According to AM05, wurtzite mercury telluride (at 0.5 GPa) has a H − H(P3221) of -42.85 meV per atom.
At the LAK level, S (Pm-3m) (at 4.5 GPa) (remark: doubtful: it includes the strain energy of another functional's geometry) shows a H − H(P3221) of 640.8 meV per atom.